Simulation summary

At the WC level, CdPdAu6 (I4/mmm) (at 2 gigapascals) (remark: doubtful) shows a density of states within about 0.2 eV of the Fermi energy of 0.310 states/eV per atom.
At the LDA level, discandium trisulfide (Sc2S3) (R-3c) ((11-20) plane strained biaxially by +1.6%, remaining dimensions unchanged) shows an energy relative to the unstrained structure of 6.502 meV atom⁻¹ and an average in-plane normal stress (+ tensile, − compressive) of 3.135 GPa.
At the HSE06 level, BaB2SnO6 (R-3) (-0.5% biaxial strain in the (0001) plane) shows a computed band gap of 5.7 eV.
According to PBEsol, HgZn3SeTe3 (Pmm2) has a θ_D from elastic constants of 202.1 K.
According to HSE06, CsBa2O6At (R-3) (on the lattice of RbBa2O6At) (remark: without LO-TO splitting) has a highest-frequency Γ mode without LO–TO splitting of 691 cm⁻¹.
According to HSE06, ordered Mg0.125Cd0.875S0.125Se0.875 (P3m1) ((0001) plane strained biaxially by -1.5%, remaining dimensions unchanged) has a mean NN distance of 2.597 Å, a smallest first-neighbour distance of selenium of 2.561 Å and a distance from Se to its farthest first-shell neighbor of 2.645 Å.
At the r2SCAN level, SrPd2Al (Pmmn) shows a cell volume per atom of 22 Å^3/atom.
According to r2SCAN, Ba2Co3S5 (Cmmm) (remark: not the ground state) has a density ρ of 4.222 g/cm3, a mean NN distance of 2.427 Å, a cell length a of 4.540 Å, a b lattice parameter of 24.37 Å, a lattice parameter c of 4.348 Å and an average nearest-neighbor distance at the 4-coordinate Co site of 2.318 Å.
According to LDA, V2CGe (P63/mmc) has a density of states within about 0.2 eV of the Fermi energy of 0.656 states/eV per atom.
At the MACE-MPA-0+D3(BJ) (machine-learned potential) level, RbCaSbCl6 (P312) shows a cell volume per atom of 34 Å^3/atom.
At the revTPSS level, HfZn3 (Pm-3m) shows a formation energy from the elements of -0.2 eV/atom.
According to PBEsol, ordered Sn0.1875Si0.3125Ge0.5 (R3m) has a density of states within about 0.4 eV of the Fermi energy of 0.098 states/eV per atom, a G_H of 41.37 GPa, an E_VRH of 102.7 GPa, an elastic stiffness c11 of 123.2 GPa, an elastic stiffness c12 of 40.44 GPa and an elastic stiffness c13 of 32.09 GPa.
At the r2SCAN-L level, ordered Hf0.25Zr0.75GaSb (I4mm) shows a cell volume per atom of 22 Å^3/atom.
At the LDA level, Sc2CuIn (P4/mmm) (at 1 gigapascals) shows a lowest q = 0 optical phonon frequency ν_opt (minus sign if imaginary) of 112.9 cm⁻¹.
At the r2SCAN level, Hf3Co3Ni3In2Ga (Imm2) shows a mean bond length at the Ga site for 8-fold coordination of 2.619 Å.
According to PBEsol, ScNbSe4 (C2/m) has a formation energy from the elements of -0.9 eV/atom.